Simulation summary

ScLa$_2$Mg$_5$ (I4/mmm), (100) surface, 7.5 Å thin film; r2SCAN meta-GGA (remark: doubtful: the cell's symmetry or starting geometry may have kept it from a lower structure); height difference between the highest and lowest nuclei in the film 5.237 Å
ordered In$_{0.25}$Ga$_{0.75}$N (R3m), C$_{\mathrm{N}}$ (site 3 of 4), with 6.25% carbon; r2SCAN meta-GGA; unit-cell edge length a 3.265 Å; c lattice constant 32.49 Å; mean dopant-site bond length (CN = 4) 2.066 Å; change in cell volume per atom 0.413 %
In$_{12}$AgMg$_3$ (P4/mmm); HSE06 hybrid DFT; electronic DOS in a window of about ±0.4 eV centered on the Fermi energy 0.370 states/eV per atom
Ta$_2$Si (I4/mcm), Cu$_{\mathrm{Si}}$, 1 in every 8 substituted; HSE06 hybrid DFT; electronic DOS in a window of about ±0.4 eV centered on the Fermi energy 0.431 states/eV per atom